At the MVS level, beta-molybdenum monoboride [Cmcm, orthorhombic] ([010] axis strained by +1.6%, remaining dimensions unchanged) (remark: doubtful: the k-mesh, or the interpolation on it, may be too coarse) shows a DOS near E_F (about ±0.2 eV) of 0.466 states/eV per atom and an average Fermi velocity of 5.742 10⁵ m/s.
At the HISS level, FePt₆Pd [Pmm2, orthorhombic] (cell parameters taken from FeCo₆Pd) shows a DOS near E_F (about ±0.2 eV) of 0.445 states/eV per atom, a spin polarisation near the Fermi level of -38.11 % and a maximum local spin moment of 3.385 μ_B.
At the DFT (r2SCAN) level, V₅Ir [Cmmm, orthorhombic] (under 4 GPa pressure) shows a DOS near E_F (about ±0.2 eV) of 0.720 states/eV per atom.
At the DFT (PBEsol) level, Ta₄Nb₃W [P4/mmm, tetragonal] ([100] axis strained by +1.6%, remaining dimensions unchanged) shows a DOS near E_F (about ±0.2 eV) of 1.250 states/eV per atom, an energy relative to the unstrained structure of 4.059 meV per atom and a longitudinal stress in uniaxial tension (+) or compression (−) of 4.630 GPa.
At the DFT (PBEsol) level, Pd₅Au₂Cu [I4/mmm, tetragonal] (under uniaxial strain of +2.25% in the [100] direction) shows a DOS near E_F (about ±0.2 eV) of 1.098 states/eV per atom, an energy relative to the unstrained structure of 3.192 meV per atom and a longitudinal stress in uniaxial tension (+) or compression (−) of 2.948 GPa.
At the DFT (r2SCAN) level, InAl₃Se₂Te₄ [Imm2, orthorhombic] (cell parameters taken from InSb₃Se₂Te₄) (remark: doubtful: a control may not isolate what it is meant to, or may not be quite as described) shows a DOS near E_F (about ±0.2 eV) of 0.457 states/eV per atom.
At the HSEsol+SOC level, Hf₃Se₂Te₄ [P3̄m1, trigonal] shows a DOS near E_F (about ±0.2 eV) of 0.189 states/eV per atom.
According to DFT (r2SCAN), ZnAu [P4/mmm] (on the lattice of TaAu) has a DOS near E_F (about ±0.2 eV) of 0.288 states/eV per atom, an average Fermi velocity of 12.37 10⁵ m/s, an arithmetic mean of the Voigt and Reuss shear moduli of 9.73 GPa, an isotropic Young's modulus in the Voigt–Reuss–Hill (VRH) scheme of 27.94 GPa, a c11 of 120.0 GPa and a c12 of 60.92 GPa.
According to DFT (r2SCAN), L12 NbRu3 [Pm-3m] has a DOS near E_F (about ±0.2 eV) of 1.070 states/eV per atom and an average Fermi velocity of 5.024 10⁵ m/s.
According to DFT (PBEsol), In₂Pb₇ [P3̄1m, trigonal] (remark: doubtful) has a DOS near E_F (about ±0.2 eV) of 0.419 states/eV per atom.
At the DFT (r2SCAN) level, PdCu8 [I4/mmm] (+2.4% uniaxial strain along [001]) (remark: doubtful: the k-mesh, or the interpolation on it, may be too coarse) shows a DOS near E_F (about ±0.2 eV) of 0.270 states/eV per atom.
At the DFT (r2SCAN) level, Al₄N₃P [R3m, rhombohedral] (cell parameters taken from Ga₄N₃P) shows a DOS near E_F (about ±0.2 eV) of 0.071 states/eV per atom.
At the DFT (PBEsol) level, L12 VRh₃ ((001) plane strained biaxially by -1.6%) (remark: doubtful: the average over energy may be far from the value at the Fermi level itself, and can even change the other way) shows a DOS near E_F (about ±0.2 eV) of 0.587 states/eV per atom.
According to DFT (r2SCAN), Fe₈PtNi [P3m1, trigonal] has a DOS near E_F (about ±0.2 eV) of 1.041 states/eV per atom, a spin polarisation near the Fermi level of -73.15 % and a maximum local spin moment of 2.960 μ_B.
According to DFT (r2SCAN), PtFe4Ni3 [C2] (+4.5% uniaxial strain along [100], other dimensions held) has a DOS near E_F (about ±0.2 eV) of 0.764 states/eV per atom, a spin polarisation near the Fermi level of -65.00 % and a maximum local spin moment of 3.066 μ_B.
At the vdW-DF3-opt2 level, MgTaRuCu [F-43m] shows a DOS near E_F (about ±0.2 eV) of 0.673 states/eV per atom and an average Fermi velocity of 3.848 10⁵ m/s.
According to r2SCAN+D3(BJ), NbSn₂Se₆ [C2/m, monoclinic] (under 2 GPa pressure) has a DOS near E_F (about ±0.2 eV) of 0.202 states/eV per atom.
At the WC level, AgSnBi2Te4 [P2/m] (at 4 GPa) shows a DOS near E_F (about ±0.2 eV) of 0.565 states/eV per atom.
According to AM05, La4InSbSe2 [P2/m] has a DOS near E_F (about ±0.2 eV) of 0.514 states/eV per atom.
According to DFT (PBEsol), Co5AgCu [I4mm] has a DOS near E_F (about ±0.2 eV) of 1.098 states/eV per atom, a spin polarisation near the Fermi level of -72.70 % and a maximum local spin moment of 1.709 μ_B.
At the optPBE-vdW level, Ta₅MoSi₄ [P4/m, tetragonal] shows a DOS near E_F (about ±0.2 eV) of 0.586 states/eV per atom.
At the DFT (PBEsol) level, IrCo₅Pt₂ [Amm2, orthorhombic] (remark: doubtful: two programs disagree under PBEsol) shows a DOS near E_F (about ±0.2 eV) of 0.907 states/eV per atom.
According to DFT (PBEsol), Ag (elemental silver) has a DOS near E_F (about ±0.2 eV) of 0.262 states/eV per atom, an average Fermi velocity of 14.19 10⁵ m/s, an arithmetic mean of the Voigt and Reuss shear moduli of 34.90 GPa, an isotropic Young's modulus in the Voigt–Reuss–Hill (VRH) scheme of 95.40 GPa, a c11 of 143.8 GPa and a c12 of 106.8 GPa. Experiment gives it a shear modulus of 30 GPa (polycrystal, annealed, commercial purity), a Young's modulus of 83 GPa (fcc), a C11 of 120 GPa (fcc, single crystal, 298 K) and a C12 of 89.4 GPa (single crystal).
According to hybrid DFT (HSE06), V₂TiSi₂C₅ [P3m1, trigonal] ((0001) plane strained biaxially by +1%) (remark: doubtful: the average over energy may be far from the value at the Fermi level itself, and can even change the other way) has a DOS near E_F (about ±0.2 eV) of 0.234 states/eV per atom.